Crystal  Symmetry  System  Theory  Magnetic ions' share of the states at the poorer edge of the gap by DMFT, taken as 0 if there is no gap or a wide band sets it [%]
trigonal TiAl<sub>2</sub>N<sub>3</sub>  P-3m1, no. 164  double counting: following, bands: pbesol, kelvin: 600  PBEsol+DMFT at 600 K  0.00
KCrF6  R-3  -  PBEsol+DMFT at 600 K  0.00